When the complex formed by substitutional Zn and substitutional Te in silicon-I (charge +1, spin 1/2, about Cs symmetry, nucleus: Te with 3 Si at 2.58 to 2.59 Å and 1 Zn at 2.69 Å, part of the defect, 3.94 Å from the atom with the most spin) is calculated with r²SCAN on HSE06 geometries (remark: probably depends on the cell's size; the isotropic part lacks core polarization; in a test radical the isotropic part was over 25% off the all-electron value), the A_iso(¹²⁵Te) is 19.8 MHz and the anisotropic ¹²⁵Te hyperfine constant b (A∥ = a + 2b) is -6.13 MHz.